DFT-r2SCAN gives Cl at a vacancy trap on the N sublattice of tetragonal Ti₂CN (space group I4₁/amd) (Cl adjacent to 6 Ti, 8 C, 4 N) an energy quantum of the softest of the three localised chlorine vibrations with the host held fixed of 43 meV, an intermediate ħω of the three localized Cl modes in a rigid host lattice of 43 meV and a highest Cl vibrational frequency ħω in the rigid-lattice approximation of 45 meV. DFT-PBEsol gives orthorhombic YCoSi₂ (space group Cmcm) (remark: not checked against measurements) an electron-phonon coupling constant λ of 0.466, a transport e-ph coupling strength in the a direction, λ_tr,a of 0.461, a transport electron-phonon coupling constant λ_tr along b of 0.506, a transport EPC constant λ_tr (c axis) of 0.463 and an ω_log of 19.3 meV. DFT-r2SCAN predicts that an unsupported (0001) film with a thickness of 0.7 nm, made of hexagonal Ti (space group P6₃/mmc) (3-layer slab) (remark: magnetic here, unlike the bulk, perhaps spuriously) has an optimized spacing between layers 1 and 2, counted from the top surface of 2.271 Å and an optimized spacing between layers 2 and 3, counted from the top surface of 2.271 Å. DD-PBE0 on HSE06 geometries predicts that a Ti–O defect pair (Ti_{Al}–O_{N}) in w-AlN (charge +1, spin 1/2, about Cs symmetry, nucleus: Ti with 3 N at 1.94 to 2.07 Å and 1 O at 2.10 Å, part of the defect and with the most spin) has a ∫(ρ↑ − ρ↓) dV over the atom's Voronoi cell of 0.885 electrons. PBEsol ΔSCF on r2SCAN+rVV10 geometries predicts that a Hf atom (bonded to 4 I, and to 2 O of the surface) of intact adsorbed HfI4 on OSiMe3- and OH-terminated amorphous SiO₂ (2.1 and 2.1 per nm², respectively) (at a coverage of 0.69/nm²) (remark: not checked against measurements; one small patch, and a learned potential made the glass; the surface is metastable, as it has a lower form; less sure for a transition metal in a compound) has an E_B(Hf 4f7/2) − E_B(Hf 4f7/2 of Hf bonded to 4 I in gas-phase HfI₄) of -1.66 eV. DFT-HSE06 gives a C atom occupying a N lattice site in c-BN (N↑ − N↓ equivalent to 1 μB at q = 0 and 0 μB at q = -1) an acceptor ionization energy (0/−) of 1.00 eV and a (0/−) charge transition level below the CBM of 4.79 eV. LAK on r2SCAN geometries gives an O atom (bonded to 1 Ga and 3 Zn; 3.28 Å from the defect) at an O vacancy (charge 0; the missing O was bonded to 3 In; nearest metals In at 1.9 Å, In at 2.0 Å, In at 2.6 Å, Ga at 2.7 Å and Ga at 3.2 Å) in amorphous phase of In-Ga-Zn-O with 2:1:3 cation stoichiometry (remark: such values missed their lab check; a learned potential made the glass; the sign means little, as η is near 1) a ¹⁷O C_Q of 1.33 MHz. transition-state theory on RPBE//r2SCAN+rVV10 predicts that the etch step (*Ge)GeH2(OH) + HCl(g) → *GeH + GeH2Cl(OH)(g) (HCl breaking the last Ge-Ge back bond) on Ge(111), with one H on each top Ge atom (1.25 nm² cell) (remark: r2SCAN+rVV10 missed its lab check on barriers) has a decadic logarithm of the barrier-crossing frequency per vacant site in s⁻¹ from the gas at 1 Torr and 25 °C of -24.7, a decadic logarithm of the barrier-crossing frequency per vacant site in s⁻¹ from the gas at 1 Torr and 250 °C of -13.0, a decadic logarithm of the barrier-crossing frequency per vacant site in s⁻¹ from the gas at 1 Torr and 600 °C of -6.6 and a log₁₀[k(25 °C)/s⁻¹] for reaction from the adsorbed complex of -16.7. rev-vdW-DF2 on r2SCAN+rVV10 geometries gives the reaction Sn-O + CH3OH → Sn-OCH3 + H-O of one molecule with one Sn-O bond in amorphous-phase SnO₂ (minimum encountered when sampling such bonds) (remark: the same calculation in r2SCAN+rVV10 missed its lab check on reaction energies; a learned potential made the glass; the search is unsure in glasses with a metal) a reaction energy ΔE referenced to the isolated molecule and the bare glass, negative if favorable of 0.65 eV. transition-state theory on r2SCAN+rVV10 gives a single Ag adatom on W(110) under 3% of biaxial compression (remark: not checked against measurements) a hop frequency per pathway in the easiest direction at 25 °C of 2.3e+08 s⁻¹, a hop frequency per pathway in the easiest direction at 100 °C of 1.2e+09 s⁻¹, a hop frequency per pathway in the easiest direction at 250 °C of 7.1e+09 s⁻¹ and a hop frequency per pathway in the easiest direction at 400 °C of 1.9e+10 s⁻¹. optB88-vdW//rev-vdW-DF2 gives RhCl₃ adsorbed on the Rh(111) surface precovered with 9.9 × 10^14 CO/cm² (slab cell with a surface area of 1.01 nm²) (remark: the same calculation in rev-vdW-DF2 missed its lab check on clean surfaces; an adsorbed state may be short-lived; it may split as it lands) a weakening of adsorption relative to the clean surface (positive if weaker) of 3.18 eV. DD-r2SCAN + one-dimensional multiphonon theory with HSE06 coupling gives Al on Ga's site next to interstitial O in InGaZnO4 (space group P2/m) (with its cations ordered, net spin 1 μB at charge +1 and 0 μB at charge 0) (remark: other routes probably dominate; such values missed their lab check badly, and real capture can be far faster) a direct non-radiative multiphonon capture cross-section for electrons at 300 K, defect initially in charge state +1 of 1.2e-23 cm². ωB97M(2) with measured sublimation enthalpies gives the reaction Cu(hfac)(cod)(g) + 18/5 H2O(g) → Cu(s) + cod(g) + 14/5 CO2(g) + 11/10 C2H2(g) + 6 HF(g) (cod: 1,5-cyclooctadiene, hfac: hexafluoroacetylacetonate) (remark: the same calculation in ωB97M-V missed its lab check) a heat of reaction at 298 K (ΔH) of 0.42 eV. r2SCAN+rVV10 gives the ZrSSe-over-SnS₂ heterostructure (Se-Zr-S upward) with a top-layer displacement of 7/12 along the long cell diagonal relative to AbC CaB stacking (site labels read bottom to top with capitals for anions, layers strained to one common lattice, AbC AbC stacking at 1/3) (remark: not checked against measurements) a stacking energy relative to AbC AbC of 19.54 meV per unit cell, a perpendicular distance between facing atomic planes of neighbouring layers of 3.192 Å and a potential step (top vacuum minus bottom vacuum) of 76.5 mV. transition-state theory on RPBE//r2SCAN+rVV10 gives the reaction AsH2* → AsH* + H* (decomposition of an adsorbed fragment; the group's H moves to a surface As atom that is three or more bonds from its site) at two bonded surface atoms (Al-AsH2 and As-H) on otherwise clean AlAs(110) surface (in-plane supercell area 1.36 nm²) (remark: r2SCAN+rVV10 missed its lab check on barriers; a lower path may exist) a log10(k/s⁻¹) at 400 °C of 1.6, a log10(k/s⁻¹) at 550 °C of 3.6 and a log10(k/s⁻¹) at 700 °C of 4.9. LAK on r2SCAN geometries gives an O atom (neighbours Ga at 1.84 Å (which has 4 O), Ga at 1.89 Å (4 O), Ga at 1.94 Å (4 O); 2.73 Å from the defect) at an O vacancy (charge +1; the missing O was bonded to 2 Ga and 1 Zn; nearest metals Ga at 1.7 Å, Zn at 1.7 Å, Ga at 2.9 Å, Ga at 3.1 Å and Ga at 3.3 Å) in amorphous phase of In-Ga-Zn-O with 1:4:1 cation stoichiometry (remark: not checked against measurements; a learned potential made the glass; this form is never the stable one in HSE06) a ¹⁷O isotropic hfcc of -66.6 MHz, a principal ¹⁷O hyperfine coupling constant of smallest magnitude of -58.4 MHz, an intermediate-magnitude principal component of the oxygen-17 hyperfine interaction of -58.5 MHz and a ¹⁷O hyperfine tensor eigenvalue of greatest magnitude of -82.9 MHz.